r2SCAN run on cubic PbVO3 (space group Pm-3m), spins antiparallel between neighbouring (001) planes (remark: doubtful: it includes the strain energy of another functional's geometry) finished: energy relative to the ferromagnetic start = 18.32 meV per V atom
PBE run on BiVS4 (space group P-6m2), spins antiparallel between neighbouring (0001) planes (remark: doubtful: it includes the strain energy of another functional's geometry) finished: energy relative to the ferromagnetic start = 27.95 meV per V atom
PBE run on calcite-type VBO3, spin-unpolarized (remark: doubtful) finished: energy relative to the ferromagnetic start = 930.4 meV per V atom
r2SCAN run on VTaSe4 (space group P-6m2), spin-unpolarized (remark: doubtful: it includes the strain energy of another functional's geometry) finished: energy relative to the ferromagnetic start = 247.7 meV per V atom